{"formula": "Cl on O's site in amorphous In-Ga-Zn oxide (In:Ga:Zn = 5:1:3)", "case": "mean over sites", "xc": "HSE06 (relaxed in HSE06)", "remark": "a learned potential made the glass; not checked against measurements; the sites that gave a value needn't be typical", "reaction energy of filling the O vacancy (negative if favourable) (from ½Cl2, charge 0 when empty and +1 when filled, Fermi level at the conduction band minimum) [eV]": -1.35, "reaction energy of filling the O vacancy (negative if favourable) (from ½Cl2, charge +2 when empty and +1 when filled, Fermi level at the conduction band minimum) [eV]": -0.94}
{"formula": "F on O's site in amorphous InGaZnO4 of low density (5.24 g/cm³)", "case": "at an O site originally bonded to Zn at 1.99 Å, Zn at 2.00 Å, In at 2.05 Å, In at 2.16 Å", "xc": "HSE06", "remark": "a learned potential made the glass; not checked against measurements; one site in one model", "reaction energy of filling the O vacancy (negative if favourable) (from ½F2, charge 0 when empty and +1 when filled, Fermi level at the conduction band minimum) [eV]": -3.71, "reaction energy of filling the O vacancy (negative if favourable) (from ½F2, charge +2 when empty and +1 when filled, Fermi level at the conduction band minimum) [eV]": -4.16}
{"formula": "single N-for-O substitution in an amorphous oxide with cation composition In:Ga:Zn = 1:4:1", "case": "at an O site originally bonded to Ga at 1.81 Å, Ga at 1.93 Å, Ga at 1.94 Å", "xc": "r2SCAN", "remark": "a learned potential made the glass; not checked against measurements, and a related check on crystals missed; one site in one model; includes a lasting rearrangement of the glass", "reaction energy of filling the O vacancy (negative if favourable) (from ½N2, charge 0 when empty and -1 when filled, Fermi level at the conduction band minimum) [eV]": -0.91, "reaction energy of filling the O vacancy (negative if favourable) (from ½N2, charge +2 when empty and -1 when filled, Fermi level at the conduction band minimum) [eV]": -1.44}
{"formula": "one Cl atom replacing one O atom in amorphous In-Zn oxide (In:Zn atomic ratio 5:1)", "case": "at an O site originally bonded to Zn at 1.90 Å, In at 2.09 Å, In at 2.22 Å", "xc": "HSE06 (relaxed in HSE06)", "remark": "a learned potential made the glass; not checked against measurements; one site in one model", "reaction energy of filling the O vacancy (negative if favourable) (from ½Cl2, charge 0 when empty and +1 when filled, Fermi level at the conduction band minimum) [eV]": -3.69, "reaction energy of filling the O vacancy (negative if favourable) (from ½Cl2, charge +2 when empty and +1 when filled, Fermi level at the conduction band minimum) [eV]": -0.77}
{"formula": "single N-for-O substitution in an amorphous oxide with cation composition In:Ga:Zn = 5:1:6", "case": "at an O site originally bonded to Zn at 1.97 Å, In at 2.05 Å, In at 2.12 Å, Zn at 2.33 Å", "xc": "r2SCAN", "remark": "a learned potential made the glass; not checked against measurements, and a related check on crystals missed; one site in one model", "reaction energy of filling the O vacancy (negative if favourable) (from ½N2, charge 0 when empty and -1 when filled, Fermi level at the conduction band minimum) [eV]": 1.12, "reaction energy of filling the O vacancy (negative if favourable) (from ½N2, charge +2 when empty and -1 when filled, Fermi level at the conduction band minimum) [eV]": 1.63}
{"formula": "N on O's site in amorphous In-Ga oxide (In:Ga = 3:1)", "case": "at an O site originally bonded to Ga at 1.85 Å, In at 2.17 Å, In at 2.31 Å, In at 2.32 Å", "xc": "DD-PBE0", "remark": "a learned potential made the glass; not checked against measurements, and a related check on crystals missed; one site in one model", "reaction energy of filling the O vacancy (negative if favourable) (from ½N2, charge 0 when empty and -1 when filled, Fermi level at the conduction band minimum) [eV]": -0.14, "reaction energy of filling the O vacancy (negative if favourable) (from ½N2, charge +2 when empty and -1 when filled, Fermi level at the conduction band minimum) [eV]": -0.81}
{"formula": "single F-for-O substitution in an amorphous oxide with cation composition In:Ga:Zn = 3:1:2", "case": "at an O site originally bonded to In at 2.10 Å, In at 2.18 Å, In at 2.21 Å, In at 2.27 Å", "xc": "HSE06", "remark": "a learned potential made the glass; not checked against measurements; one site in one model", "reaction energy of filling the O vacancy (negative if favourable) (from ½F2, charge 0 when empty and +1 when filled, Fermi level at the conduction band minimum) [eV]": -4.89, "reaction energy of filling the O vacancy (negative if favourable) (from ½F2, charge +2 when empty and +1 when filled, Fermi level at the conduction band minimum) [eV]": -4.51}
{"formula": "one Cl atom replacing one O atom in amorphous In-Zn oxide (In:Zn atomic ratio 1:3)", "case": "at an O site originally bonded to Zn at 1.97 Å, Zn at 1.99 Å, Zn at 2.06 Å, In at 2.22 Å", "xc": "DD-PBE0", "remark": "a learned potential made the glass; not checked against measurements; one site in one model", "reaction energy of filling the O vacancy (negative if favourable) (from ½Cl2, charge 0 when empty and +1 when filled, Fermi level at the conduction band minimum) [eV]": -2.44, "reaction energy of filling the O vacancy (negative if favourable) (from ½Cl2, charge +2 when empty and +1 when filled, Fermi level at the conduction band minimum) [eV]": -2.58}
{"formula": "one F atom replacing one O atom in amorphous Ga-Zn oxide (Ga:Zn atomic ratio 1:5)", "case": "at an O site originally bonded to Zn at 1.93 Å, Zn at 1.95 Å, Zn at 1.95 Å, Zn at 2.02 Å", "xc": "HSE06", "remark": "a learned potential made the glass; not checked against measurements; one site in one model", "reaction energy of filling the O vacancy (negative if favourable) (from ½F2, charge 0 when empty and +1 when filled, Fermi level at the conduction band minimum) [eV]": -3.73, "reaction energy of filling the O vacancy (negative if favourable) (from ½F2, charge +2 when empty and +1 when filled, Fermi level at the conduction band minimum) [eV]": -5.83}
{"formula": "N on O's site in amorphous In-Ga oxide (In:Ga = 1:5)", "case": "at an O site originally bonded to Ga at 1.84 Å, Ga at 1.90 Å, Ga at 1.98 Å", "xc": "r2SCAN", "remark": "a learned potential made the glass; not checked against measurements, and a related check on crystals missed; one site in one model; includes a lasting rearrangement of the glass", "reaction energy of filling the O vacancy (negative if favourable) (from ½N2, charge 0 when empty and -1 when filled, Fermi level at the conduction band minimum) [eV]": -0.35, "reaction energy of filling the O vacancy (negative if favourable) (from ½N2, charge +2 when empty and -1 when filled, Fermi level at the conduction band minimum) [eV]": -0.28}
{"formula": "one F atom replacing one O atom in amorphous Ga-Zn oxide (Ga:Zn atomic ratio 1:1)", "case": "at an O site originally bonded to Ga at 1.84 Å, Ga at 1.89 Å, Zn at 1.91 Å", "xc": "DD-PBE0", "remark": "a learned potential made the glass; not checked against measurements; one site in one model; includes a lasting rearrangement of the glass", "reaction energy of filling the O vacancy (negative if favourable) (from ½F2, charge 0 when empty and +1 when filled, Fermi level at the conduction band minimum) [eV]": -3.32, "reaction energy of filling the O vacancy (negative if favourable) (from ½F2, charge +2 when empty and +1 when filled, Fermi level at the conduction band minimum) [eV]": -5.75}
{"formula": "one F atom replacing one O atom in amorphous Ga-Zn oxide (Ga:Zn atomic ratio 2:1)", "case": "at an O site originally bonded to Ga at 1.85 Å, Ga at 2.03 Å, Zn at 2.12 Å, Zn at 2.15 Å", "xc": "r2SCAN", "remark": "a learned potential made the glass; not checked against measurements; one site in one model", "reaction energy of filling the O vacancy (negative if favourable) (from ½F2, charge 0 when empty and +1 when filled, Fermi level at the conduction band minimum) [eV]": -4.62, "reaction energy of filling the O vacancy (negative if favourable) (from ½F2, charge +2 when empty and +1 when filled, Fermi level at the conduction band minimum) [eV]": -4.84}